Co4Zn [No. 166] was studied in r2SCAN (remark: the magnetic order is undecided), where its largest atomic moment equals 1.93 μB, its magnetisation equals 0.00 T, its size of the spin polarisation at Fermi level equals 0.00 % and its lead of parallel spins over the best other order equals -2 meV per magnetic atom.